First-principles data

r2SCAN+rVV10 predicts that the (010) surface of V2FePt3 (space group Cmmm) (22.6 Å film) (remark: not the ground state; doubtful: it includes the strain energy of another functional's geometry) has a surface energy per unit area of 2.89 J/m^2.
r2SCAN+D3(BJ) predicts that the (100) surface of tetragonal V-Pd compound V2Pd (space group #129) (4.4 Å film) (remark: doubtful: it includes the strain energy of another functional's geometry) has a surface energy per unit area of 2.83 J/m^2.
PBEsol gives the (11-20) surface of rhombohedral MgHf2C (magnesium hafnium carbide) (space group #166) (8.1 Å film) a surface energy per unit area of 2.24 J/m^2.
PBEsol predicts that the (100) surface of orthorhombic ordered CdS0.5Se0.5 (space group #59) (9.7 Å film) has a surface energy per unit area of 0.67 J/m^2.
PBEsol gives the (10-10) surface of hexagonal Y3NiAl3Ge2 (yttrium nickel aluminum germanide) (space group #189) (11.9 Å film) a surface energy per unit area of 1.26 J/m^2.
PET-OMAD-S (machine-learned potential) predicts that the (100) surface of Sr3Cu2Ga7 (space group C2/m) (4.6 Å film) has a surface energy per unit area of 0.74 J/m^2.
HSE06 gives the (100) surface of orthorhombic ZrNbSb (zirconium niobium antimonide) (space group #62) (3.7 Å film) (remark: doubtful: it includes the strain energy of another functional's geometry) a surface energy per unit area of 2.04 J/m^2.
HSE06 predicts that the (001) surface of orthorhombic MnCoGe (manganese cobalt germanide) (space group #62) (3.5 Å film) (remark: doubtful: it includes the strain energy of another functional's geometry) has a surface energy per unit area of 1.18 J/m^2.
vdW-DF2 gives the (11-20) surface of trigonal Fe-Co compound Fe5Co (space group #164) (5.9 Å film) (remark: doubtful: it includes the strain energy of another functional's geometry) a surface energy per unit area of 1.92 J/m^2.
MACE-MPA-0 (machine-learned potential) predicts that the (001) surface of orthorhombic Sc-Ti-In compound Sc5TiIn6 (space group #71) (6.6 Å film) has a surface energy per unit area of 0.97 J/m^2.
EAM (force field) predicts that the (001) surface of tetragonal Co-Ni compound CoNi4 (space group #87) (6.9 Å film) has a surface energy per unit area of 1.92 J/m^2.
MACE-MPA-0 (machine-learned potential) predicts that the (010) surface of orthorhombic Cr-Co compound CrCo2 (space group #63) (12.8 Å film) has a surface energy per unit area of 2.69 J/m^2.
optB88-vdW predicts that the (100) surface of α-LiNbWO6 (7.0 Å film) (remark: doubtful: it includes the strain energy of another functional's geometry) has a surface energy per unit area of 1.11 J/m^2.
EAM (force field) predicts that the (110) surface of Heusler TaCo2Al (8.3 Å film) has a surface energy per unit area of 1.64 J/m^2.
LDA predicts that the (110) surface of CdZnS2 (space group Pmc21) (3.4 Å film) (remark: doubtful: it includes the strain energy of another functional's geometry) has a surface energy per unit area of 0.49 J/m^2.
HSE06 gives the (11-20) surface of Mn2AuC (space group R-3m) (7.2 Å film) (remark: doubtful: it includes the strain energy of another functional's geometry) a surface energy per unit area of 1.59 J/m^2.
MACE-MPA-0 (machine-learned potential) predicts that the (100) surface of tetragonal gadolinium ditelluride (GdTe2) (space group #129) (4.4 Å film) has a surface energy per unit area of 0.38 J/m^2.
HSE06 predicts that the (010) surface of orthorhombic TaNbMoP3 (tantalum niobium molybdenum phosphide) (space group #38) (6.5 Å film) (remark: doubtful: it includes the strain energy of another functional's geometry) has a surface energy per unit area of 2.51 J/m^2.
r2SCAN+rVV10 gives the (110) surface of PbZrO3 (space group P21/c) (8.7 Å film) a surface energy per unit area of 1.04 J/m^2.
HSE06 gives the (10-10) surface of hexagonal Ca3RhGa3Ge2 (calcium rhodium gallium germanide) (space group #189) (11.9 Å film) (remark: doubtful: it includes the strain energy of another functional's geometry) a surface energy per unit area of 0.93 J/m^2.
BEEF-vdW predicts that the (110) surface of tetragonal Ti-Ta-Fe compound Ti2TaFe (space group #123) (12.6 Å film) (remark: doubtful: it includes the strain energy of another functional's geometry) has a surface energy per unit area of 2.25 J/m^2.
PBEsol predicts that the (11-20) surface of hexagonal Co-Zn compound Co3Zn (space group #187) (5.0 Å film) has a surface energy per unit area of 2.41 J/m^2.
PBEsol predicts that the (001) surface of orthorhombic Sc2ZrN3 (scandium zirconium nitride) (space group #71) (14.3 Å film) has a surface energy per unit area of 2.77 J/m^2.
r2SCAN+D4+SOC predicts that the (010) surface of monoclinic BaLaAgS3 (barium lanthanum silver sulfide) (space group #11) (8.5 Å film) (remark: doubtful: it includes the strain energy of another functional's geometry) has a surface energy per unit area of 0.88 J/m^2.
PET-OMat-S (machine-learned potential) gives the (100) surface of Zn4O3S (space group I-42m) (7.2 Å film) a surface energy per unit area of 1.40 J/m^2.
r2SCAN+D3(BJ) predicts that the (11-20) surface of TiAgIn (space group P63/mmc) (4.6 Å film) has a surface energy per unit area of 1.29 J/m^2.
HISS predicts that the (101) surface of tetragonal Ti-W-Co compound Ti5WCo4 (space group #123) (11.8 Å film) (remark: doubtful: it includes the strain energy of another functional's geometry) has a surface energy per unit area of 2.90 J/m^2.
HSEsol predicts that the (110) surface of tetragonal Ti-Ta-Ru-Al compound TiTa2Ru4Al (space group #123) (10.9 Å film) (remark: doubtful: it includes the strain energy of another functional's geometry) has a surface energy per unit area of 2.69 J/m^2.
HSE06 gives the (100) surface of Sr3SiO (space group Pnma) (14.1 Å film) a surface energy per unit area of 0.60 J/m^2.
HSE06 gives the (001) surface of monoclinic ScGa2AlO6 (scandium gallium aluminum oxide) (space group #15) (10.3 Å film) a surface energy per unit area of 1.43 J/m^2.
TM gives the (11-20) surface of rhombohedral Ti-Ru compound Ti4Ru (space group #166) (4.4 Å film) (remark: doubtful: it includes the strain energy of another functional's geometry) a surface energy per unit area of 2.40 J/m^2.
r2SCAN predicts that the (110) surface of GaO (space group Imm2) (8.6 Å film) has a surface energy per unit area of 2.10 J/m^2.